Computed values

Formula; System; Theory; Remark; Isotropic C-13 hyperfine coupling of the atom with the most spin (charge state +2) [MHz]
C on Si's site with added H near the interface of nitrided SiO2 on the polar faces of 4H-SiC; 0.7 Å deep on the 4H-SiC side of interface 1, nitrided SiO2/Si-face 4H-SiC(0001); HSE06; "one site in one model; the passivant doesn't stay bonded at the defect; its depth differs with its charge; this method missed its lab check"; 97.6